DFT results

* YRu2CP [Cmcm], (100) surface, 7.5 Å film: DFT-r2SCAN mean distance to the nearest neighbour 2.094 Å, distance between the film's outermost nuclei 5.864 Å, shortest distance between two atoms 1.823 Å
* BeHgS2 [I-42d], (110) surface, 7.7 Å film: DFT-HSE06 mean distance to the nearest neighbour 2.158 Å, distance between the film's outermost nuclei 6.537 Å, shortest distance between two atoms 2.014 Å
* PtIr2Ge4(001) [C2/m], 5.6 Å film: DFT-r2SCAN mean distance to the nearest neighbour 2.444 Å, distance between the film's outermost nuclei 3.395 Å, shortest distance between two atoms 2.436 Å
* CuY2Mg3(10-10) [P63/mmc], 15.2 Å film: DFT-r2SCAN mean distance to the nearest neighbour 2.984 Å, distance between the film's outermost nuclei 13.75 Å, shortest distance between two atoms 2.739 Å
* MgPdAu6 [Fmmm], (110) surface, 9.3 Å film: DFT-r2SCAN mean distance to the nearest neighbour 2.832 Å, distance between the film's outermost nuclei 7.132 Å, shortest distance between two atoms 2.769 Å
* ZrNb2CN2 [P-3m1], (10-10) surface, 5.5 Å film: DFT-r2SCAN mean distance to the nearest neighbour 2.037 Å, distance between the film's outermost nuclei 4.228 Å, shortest distance between two atoms 2.021 Å
* Sn6AuNi(10-10) [R-3], 5.5 Å film: DFT-r2SCAN mean distance to the nearest neighbour 2.661 Å, distance between the film's outermost nuclei 4.788 Å, shortest distance between two atoms 2.531 Å
* PtRuTa2(100) [I4/mmm], 8.1 Å film: DFT-r2SCAN mean distance to the nearest neighbour 2.714 Å, distance between the film's outermost nuclei 6.126 Å, shortest distance between two atoms 2.679 Å
* MnAlSi [I4mm], (110) surface, 8.5 Å film: DFT-PBEsol mean distance to the nearest neighbour 2.427 Å, distance between the film's outermost nuclei 6.502 Å, shortest distance between two atoms 2.357 Å
* Ni5Fe4(100) [I4/mmm], 7.5 Å film: DFT-r2SCAN mean distance to the nearest neighbour 2.419 Å, distance between the film's outermost nuclei 6.379 Å, shortest distance between two atoms 2.392 Å
* lapieite (NiCuSbS3), (010) slab, 3.7 Å film: DFT-r2SCAN mean distance to the nearest neighbour 2.204 Å, distance between the film's outermost nuclei 3.007 Å, shortest distance between two atoms 2.061 Å
* SnAg2BeS4(100) [I-42m], 7.9 Å film: DFT-HSE06 mean distance to the nearest neighbour 2.292 Å, distance between the film's outermost nuclei 7.631 Å, shortest distance between two atoms 2.149 Å